Computed values

With DFT (r2SCAN), we obtain for Ga on Hf's site near the interface of amorphous HfO2 on amorphous InGaZn4O7 (0.4 Å into the amorphous HfO2 from interface 2, at a site bonded to 7 O) (remark: one site in one model; shallow levels aren't counted) a thermodynamically stable charge state with EF at the valence band maximum of amorphous InGaZn₄O₇ of 1 e and a thermodynamically stable charge state for EF at the a-InGaZn₄O₇ CBM of -1 e.